Simulation summary

tetragonal Zr6PdAl (I4/mmm) was studied in DFT-r2SCAN, where its 4d-projected electron count per Zr site in the occupied bands equals 3.1, its centroid of the occupied Zr 4d PDOS (E_F = 0) equals -1.56 eV, its 4d-projected electron count per Pd site in the occupied bands equals 9.2, its centroid of the occupied Pd 4d PDOS (E_F = 0) equals -3.58 eV, its 3p-projected electron count per Al site in the occupied bands equals 2.4 and its centroid of the occupied Al 3p PDOS (E_F = 0) equals -2.60 eV.
tetragonal Mg2TiAl5 (I4/mmm) was studied in DFT-r2SCAN, where its spectral reflectance R(λ) at 450 nm equals 64 %, its spectral reflectance R(λ) at 550 nm equals 62 %, its spectral reflectance R(λ) at 633 nm equals 64 % and its spectral reflectance R(λ) at 650 nm equals 64 %.